Formula	System	Theory	Remark	Ti 2p3/2 CLS relative to the substrate component [eV]
clean TiN(100)	surface Ti atom (bonded to 5 N, and to Cl of the adsorbate; 0.1 Å below the adsorbate-free surface's top heavy atom; one of 2 alike) beside intact adsorbed SiH2Cl2, surface coverage 0.86 nm⁻²	RPBE ΔSCF on r²SCAN+rVV10 geometries	its lab check passed, but had no case like this; at best metastable, as a reacted form is lower	-0.02
bare C54-TiSi2(001)	surface Ti atom (bonded to 8 Si, and to N of the adsorbate; 0.1 Å below the adsorbate-free surface's top heavy atom) beside reacted N2O (split into N2 (on Ti) and O (on Si and Ti)), coverage 0.64 per nm²	RPBE ΔSCF on r²SCAN+rVV10 geometries	its lab check passed, but had no case like this; the thin slab distorts; the surface is metastable, as it has a lower form; other products may be lower	0.25